First-principles data

Compound  System  Method  Remark  O 1s binding energy shift in the initial-state approximation, relative to the O mean in the pristine film [eV]  Initial-state O 1s core-level binding energy shift relative to the same atom in the defect-free structure [eV]
amorphous oxide of In and Ga in the atomic ratio 1:2  O atom (bonded to 3 Ga; 2.88 Å from the defect) at an O vacancy (charge +2; the missing O was bonded to 1 In and 2 Ga; nearest metals Ga at 2.1 Å, In at 2.1 Å, Ga at 2.2 Å, Ga at 2.6 Å and Ga at 3.4 Å)  r²SCAN  not checked against measurements; a learned potential made the glass; without the cell's charged background, about 0.2 eV higher per unit of positive charge; with the core hole its sign may differ  0.84  0.23
a-InGaZnO (In:Ga:Zn = 2:1:3)  O atom (bonded to 3 In and 1 Zn; 3.99 Å from the defect) at an O vacancy holding two H (charge 0; as two H on metals; the missing O was bonded to 1 Ga and 3 Zn; nearest metals Zn at 1.9 Å, Zn at 2.0 Å, Zn at 2.5 Å, Ga at 3.2 Å and Zn at 3.3 Å)  r²SCAN  not checked against measurements; a learned potential made the glass; with the core hole its sign may differ  -0.07  0.05